Computed values

Compound  System  Functional  Remark  Result
H_i in amorphous Ga2O3  averaged across sites  DD-PBE0 + transition-state theory with r2SCAN prefactors  a learned potential made the glass; not checked against measurements  lg(k/s⁻¹) at 100 °C of the lowest-barrier reaction turning metal-bound H into hydroxyl, q = -1 -4.9; lg(k/s⁻¹) at 250 °C of the lowest-barrier reaction turning metal-bound H into hydroxyl, q = -1 0.3; lg(k/s⁻¹) at 400 °C of the lowest-barrier reaction turning metal-bound H into hydroxyl, q = -1 3.3
an interstitial H2 molecule in amorphous In-Ga-Zn oxide (In:Ga:Zn = 1:2:1)  mean over sites beside voids  HISS + transition-state theory with r2SCAN prefactors  a learned potential made the glass; not checked against measurements  log10 of the lowest-barrier hop rate per second for H2 migration, charge 0, at 100 °C -1.2; log10 of the lowest-barrier hop rate per second for H2 migration, charge 0, at 250 °C 2.7; log10 of the lowest-barrier hop rate per second for H2 migration, charge 0, at 400 °C 4.8
hydrogen interstitial (H_i) in amorphous In-Ga oxide with In:Ga = 1:5  averaged across sites  r2SCAN + transition-state theory  a learned potential made the glass; not checked against measurements  log10 of the proton hop rate (s⁻¹) to another O, lowest-barrier hop, charge state +1, 100 °C 3.5; log10 of the proton hop rate (s⁻¹) to another O, lowest-barrier hop, charge state +1, 250 °C 6.2; log10 of the proton hop rate (s⁻¹) to another O, lowest-barrier hop, charge state +1, 400 °C 7.7
an O vacancy in amorphous In-Ga-Zn oxide (In:Ga:Zn = 4:1:1)  mean over sites  DD-PBE0 + transition-state theory with r2SCAN prefactors  a learned potential made the glass; not checked against measurements; only 7 of 28 sites gave a value; in r2SCAN it would probably ionise first at most sites; a larger cell would probably lower r2SCAN's barrier at most sites  log10(k/s⁻¹) for the lowest-barrier vacancy jump at 100 °C, q = 0 -6.1; log10(k/s⁻¹) for the lowest-barrier vacancy jump at 250 °C, q = 0 -0.6; log10(k/s⁻¹) for the lowest-barrier vacancy jump at 400 °C, q = 0 2.5
missing oxygen atom in amorphous In-Ga-Zn oxide with In, Ga and Zn in the atomic ratio 10:1:1  averaged across sites  HSE06 + transition-state theory with r2SCAN prefactors  a learned potential made the glass; not checked against measurements  log10(k/s⁻¹) for the lowest-barrier vacancy jump at 100 °C, q = +2 6.3; log10(k/s⁻¹) for the lowest-barrier vacancy jump at 250 °C, q = +2 8.2; log10(k/s⁻¹) for the lowest-barrier vacancy jump at 400 °C, q = +2 9.3
H_i in amorphous InGaZnO4 with a low mass density of 5.53 g/cm³  averaged across sites  HSE06 (relaxed in HSE06) + transition-state theory with r2SCAN prefactors  a learned potential made the glass; not checked against measurements; in r2SCAN it would probably ionise first at some sites  log10 hopping rate [s⁻¹], easiest (lowest-Ea) H hop among metals, charge -1, 100 °C 0.9; log10 hopping rate [s⁻¹], easiest (lowest-Ea) H hop among metals, charge -1, 250 °C 4.3; log10 hopping rate [s⁻¹], easiest (lowest-Ea) H hop among metals, charge -1, 400 °C 6.3
molecular H2 interstitial defect in amorphous InZnO (In/Zn = 1/2)  average over sites adjacent to voids  HSE06 (relaxed in HSE06) + transition-state theory with r2SCAN prefactors  a learned potential made the glass; not checked against measurements  log10 of the lowest-barrier hop rate per second for H2 migration, charge 0, at 100 °C -3.0; log10 of the lowest-barrier hop rate per second for H2 migration, charge 0, at 250 °C 1.4; log10 of the lowest-barrier hop rate per second for H2 migration, charge 0, at 400 °C 3.9
H_i in a-In-Ga-Zn-O (In:Ga:Zn = 5:1:6)  averaged across sites  HSE06 (relaxed in HSE06) + transition-state theory with r2SCAN prefactors  a learned potential made the glass; not checked against measurements  log10 of the proton hop rate (s⁻¹) to another O, lowest-barrier hop, charge state +1, 100 °C 6.0; log10 of the proton hop rate (s⁻¹) to another O, lowest-barrier hop, charge state +1, 250 °C 8.0; log10 of the proton hop rate (s⁻¹) to another O, lowest-barrier hop, charge state +1, 400 °C 9.0
H_i in a-In-Ga-Zn-O (In:Ga:Zn = 2:3:1)  averaged across sites  r2SCAN + transition-state theory  a learned potential made the glass; not checked against measurements  log10 of the proton hop rate (s⁻¹) to another O, lowest-barrier hop, charge state +1, 100 °C 5.8; log10 of the proton hop rate (s⁻¹) to another O, lowest-barrier hop, charge state +1, 250 °C 7.8; log10 of the proton hop rate (s⁻¹) to another O, lowest-barrier hop, charge state +1, 400 °C 8.9
H_i in a-In-Ga-Zn-O (In:Ga:Zn = 2:1:2)  averaged across sites  HSE06 (relaxed in HSE06) + transition-state theory with r2SCAN prefactors  a learned potential made the glass; not checked against measurements  log10 of the proton hop rate (s⁻¹) to another O, lowest-barrier hop, charge state +1, 100 °C 4.1; log10 of the proton hop rate (s⁻¹) to another O, lowest-barrier hop, charge state +1, 250 °C 6.7; log10 of the proton hop rate (s⁻¹) to another O, lowest-barrier hop, charge state +1, 400 °C 8.0
O vacancy occupied by two H in amorphous In-Ga-Zn oxide with In:Ga:Zn = 1:1:2  averaged across sites  HSE06 + transition-state theory with r2SCAN prefactors  a learned potential made the glass; not checked against measurements; in r2SCAN it would probably ionise first at some sites  log10(Γ/s⁻¹) of the minimum-barrier 2 H(metal) → H2 transition, q = 0, T = 100 °C -2.6; log10(Γ/s⁻¹) of the minimum-barrier 2 H(metal) → H2 transition, q = 0, T = 250 °C 2.0; log10(Γ/s⁻¹) of the minimum-barrier 2 H(metal) → H2 transition, q = 0, T = 400 °C 4.5
hydrogen interstitial (H_i) in amorphous Ga-Zn oxide with Ga:Zn = 1:5  averaged across sites  HSE06 (relaxed in HSE06) + transition-state theory with r2SCAN prefactors  a learned potential made the glass; not checked against measurements  log10 of the proton hop rate (s⁻¹) to another O, lowest-barrier hop, charge state +1, 100 °C 3.6; log10 of the proton hop rate (s⁻¹) to another O, lowest-barrier hop, charge state +1, 250 °C 6.2; log10 of the proton hop rate (s⁻¹) to another O, lowest-barrier hop, charge state +1, 400 °C 7.8